* non-crystalline InGaZnO4 formed by cooling at 3 kelvin per picosecond, In atom (bonded to 5 O; 3.73 Å from the defect) at an O vacancy (charge +2; the missing O was bonded to 3 Ga; nearest metals Ga at 1.7 Å, Ga at 2.1 Å, Ga at 2.7 Å, Ga at 2.7 Å and In at 3.3 Å): DFT-r2SCAN (remark: not checked against measurements; a learned potential made the glass; includes a lasting rearrangement of the glass; without the cell's charged background, about 0.2 eV higher per unit of positive charge; with the core hole its sign may differ) In 1s XPS binding energy shift (initial-state approximation) referenced to the mean of all In sites in the defect-free film 0.05 eV, initial-state contribution to the In 1s binding energy shift, referenced to the same atom with no defect present 0.04 eV